[r2SCAN] FK₅O₁₆Pr₄Si₄ (space group I4̄, #82), at 300 K: 50% quantile of the κ_L-weighted phonon frequency distribution for a 100 nm grain size = 58 cm-1, 90% quantile of the κ_L-weighted phonon frequency distribution for a 100 nm grain size = 166 cm-1
[r2SCAN] BaMg₃Sn₂ (space group C2/m, #12), at 300 K: 50% quantile of the κ_L-weighted phonon frequency distribution for a 100 nm grain size = 47 cm-1, 90% quantile of the κ_L-weighted phonon frequency distribution for a 100 nm grain size = 83 cm-1
[r²SCAN+U] perovskite sodium uranate(V), at 300 K: 50% quantile of the κ_L-weighted phonon frequency distribution for a 100 nm grain size = 70 cm-1, 90% quantile of the κ_L-weighted phonon frequency distribution for a 100 nm grain size = 313 cm-1
[r2SCAN] GaS₃Sc (space group Pnma, #62), at 300 K: 50% quantile of the κ_L-weighted phonon frequency distribution for a 100 nm grain size = 66 cm-1, 90% quantile of the κ_L-weighted phonon frequency distribution for a 100 nm grain size = 148 cm-1
[r2SCAN] AgGa₅Se₈ (space group C2, #5), at 600 K: 50% quantile of the κ_L-weighted phonon frequency distribution for a 100 nm grain size = 33 cm-1, 90% quantile of the κ_L-weighted phonon frequency distribution for a 100 nm grain size = 84 cm-1
[r²SCAN+rVV10] InS₃Si (space group C2/m, #12), at 300 K: 50% quantile of the κ_L-weighted phonon frequency distribution for a 100 nm grain size = 94 cm-1, 90% quantile of the κ_L-weighted phonon frequency distribution for a 100 nm grain size = 368 cm-1
[r2SCAN] LiBaPO₄ (lithium barium orthophosphate) (space group P31c, #159), at 300 K: 50% quantile of the κ_L-weighted phonon frequency distribution for a 100 nm grain size = 66 cm-1, 90% quantile of the κ_L-weighted phonon frequency distribution for a 100 nm grain size = 243 cm-1
[r2SCAN] AgCa₂O₆Ru (space group R3, #146), at 600 K: 50% quantile of the κ_L-weighted phonon frequency distribution for a 100 nm grain size = 65 cm-1, 90% quantile of the κ_L-weighted phonon frequency distribution for a 100 nm grain size = 173 cm-1
[r2SCAN] AgB₃O₅ (space group Pna2₁, #33), at 300 K: 50% quantile of the κ_L-weighted phonon frequency distribution for a 100 nm grain size = 232 cm-1, 90% quantile of the κ_L-weighted phonon frequency distribution for a 100 nm grain size = 578 cm-1
[r²SCAN+U] Mn2In2O7 (space group Fd-3m), at 300 K: 50% quantile of the κ_L-weighted phonon frequency distribution for a 100 nm grain size = 95 cm-1, 90% quantile of the κ_L-weighted phonon frequency distribution for a 100 nm grain size = 441 cm-1
[r²SCAN+rVV10] BeGeSb2 (space group I-42d), at 600 K: 50% quantile of the κ_L-weighted phonon frequency distribution for a 100 nm grain size = 60 cm-1, 90% quantile of the κ_L-weighted phonon frequency distribution for a 100 nm grain size = 112 cm-1
[r²SCAN+U] rhabdophane-type cerous phosphate, at 600 K: 50% quantile of the κ_L-weighted phonon frequency distribution for a 100 nm grain size = 60 cm-1, 90% quantile of the κ_L-weighted phonon frequency distribution for a 100 nm grain size = 292 cm-1
[r²SCAN+rVV10] 2H-lanthanum(II) bromide (space group P6₃/mmc, #194), at 600 K: 50% quantile of the κ_L-weighted phonon frequency distribution for a 100 nm grain size = 47 cm-1, 90% quantile of the κ_L-weighted phonon frequency distribution for a 100 nm grain size = 92 cm-1
[r²SCAN+U] B₂Ba₂NiO₆ (space group C2/m, #12), at 600 K: 50% quantile of the κ_L-weighted phonon frequency distribution for a 100 nm grain size = 69 cm-1, 90% quantile of the κ_L-weighted phonon frequency distribution for a 100 nm grain size = 261 cm-1
[r²SCAN+rVV10] Cs4USe5 (space group I4), at 300 K: 50% quantile of the κ_L-weighted phonon frequency distribution for a 100 nm grain size = 25 cm-1, 90% quantile of the κ_L-weighted phonon frequency distribution for a 100 nm grain size = 61 cm-1
[r2SCAN] LaYS₃ (lanthanum yttrium sulfide) (space group Pnma, #62), at 300 K: 50% quantile of the κ_L-weighted phonon frequency distribution for a 100 nm grain size = 71 cm-1, 90% quantile of the κ_L-weighted phonon frequency distribution for a 100 nm grain size = 154 cm-1